At the r2SCAN+rVV10 level, a sheet of GeBiSbTe4 (R3m) (1 layer) (remark: doubtful) shows an ionization energy of 5.37 eV.
At the DFT (PBE) level, orthorhombic In₂Ga₂P₃As (Amm2, no. 38) shows a density of 4.593 g/cc, a mean nearest-neighbour distance of 2.464 Å, a lattice constant a of 4.091 Å, a b lattice parameter of 8.153 Å, a lattice constant c of 11.64 Å and an avg. distance from In to its 4 NNs of 2.578 Å.
At the HSE06@PBE level, a (100)-oriented t-HfO₂ surface (film thickness 12.4 Å) shows an electron affinity χ of 1.30 eV. Measurements on HfO2 (phase not stated) find an electron affinity of 2.7 eV.
At the rSCAN level, a neutral Ba vacancy in Ba2MgReO6 (Fm-3m) (30-atom cell) shows a total magnetization of the cell of 0.878 μB and a largest atomic spin magnetic moment of 0.456 μB.
According to DFT (PBE), the (11-20) surface of Ti2C (R-3m) (7.7 Å film) has a work function of 3.12 eV.
According to SevenNet-l3i5 (machine-learned potential), neutral V_Si in CsCl-type SiRu (Pm3̄m, no. 221) (Ru-rich case, periodic cell with 32 atoms) has an E_form of -0.09 eV.
At the DFT (PBE) level, a (100)-oriented orthorhombic TiNbO₄ surface (Cmmm, no. 65) (film thickness 9.9 Å) shows an electronic density of states near the Fermi level (within about 0.2 eV) of 0.417 states/eV per atom.
At the DFT (PBEsol) level, a (112̄0)-oriented trigonal BaAg₂S₂ surface (P3̄m1, no. 164) (film thickness 8.8 Å) shows an ionization energy of 4.12 eV.